Crystal  Case  Method  Remark  E_elec(products) − E_elec(reactants) [eV]  Reaction free energy at 200 °C with each gas at 1 bar [eV]  Reaction free energy at 300 °C with each gas at 1 bar [eV]  Reaction free energy at 400 °C with each gas at 1 bar [eV]
reaction 4 HfCpCl3(g) + 4 SiH2I2(g) → HfSi2(s) + 3 HfCl4(g) + 2 SiI4(g) + 10 C2H2(g) + 4 H2(g)  -  rev-vdW-DF2  this method missed its lab check, putting depositions too far uphill  24.52  15.70  14.09  12.47
reaction 2 Ru(Me-amd)2(CO)2(g) + 3 SiH3N(CH3)2(g) → Ru2Si3(s) + 4 CH3NCCH2(g) + 3 CH3NCH2(g) + 4 HCN(g) + 4 CO(g) + 12 H2(g)  Me-amd: N,N'-dimethylacetamidinate  optB88-vdW//rev-vdW-DF2  this method missed its lab check, putting depositions too far uphill  18.96  1.54  -1.48  -4.52
reaction W((CH3)3CN)2(N(CH3)2)2(g) + 6 H2O2(g) → W(s) + 12 CO(g) + 21 H2(g) + 2 N2(g)  -  r2SCAN+rVV10//rev-vdW-DF2  this method missed its lab check, putting depositions too far uphill  7.44  -15.37  -19.09  -22.84
reaction Cu(acac)2(g) + 3/2 [AlCl3]2(g) + 5/2 H2(g) → CuAl(s) + 2 Al(acac)Cl2(g) + 5 HCl(g)  acac: acetylacetonate  optB88-vdW//rev-vdW-DF2  this method missed its lab check, putting depositions too far uphill  1.17  -0.21  -0.50  -0.78